Calculated properties

ordered Hg0.8Zn0.2S0.2Se0.8 (No. 160), on the lattice of Cd4ZnSSe4 by HSE06 → calculated energy gap 0.19 eV
ScHfCo4 (F-43m) by SCAN+rVV10 → mean density of states in a window of roughly ±0.2 eV centred on EF 1.037 states/eV per atom